amorphous SiO2 with a surface OH density of 4.1 nm⁻², reaction (O)2SiH(NMe2)* + H2O → (O)2SiH(OH)* + HNMe2 (co-reactant's ligand exchange; following O-H* + SiH(NMe2)3 → O-SiH(NMe2)2* + HNMe2 and then O-H* + O-SiH(NMe2)2* → (O)2SiH(NMe2)* + HNMe2; the grafted Si is bonded to two O of the surface), 1.45 nm² surface cell; r2SCAN+rVV10 (remark: this method missed its lab check on barriers; one patch of a glass that a learned potential made); Ea (from the adsorbed state) 0.70 eV; relative energy of the TS (separated reactants = 0) 0.10 eV; reverse barrier height measured from the adsorbed product state 1.23 eV; overall kinetic barrier (largest E_later − E_earlier over all pairs of states, counting desorption) 0.74 eV
p(2×2) buckled-dimer reconstruction of clean Ge(100), etch step COF2(g) → COF (on 1 Ge) + F (on 1 Ge) (COF2 breaking its C-F bond), 1.28 nm² supercell; rev-vdW-DF2//r2SCAN+rVV10 (remark: not checked against measurements; the path starts from an adduct; the saddle covers only a later part of the step); energy barrier from the adsorbed reactants to the transition state 0.21 eV; relative TS energy (separated reactants = 0) -0.23 eV; overall activation barrier ΔE‡ (largest uphill difference between any state and a subsequent one) 0.21 eV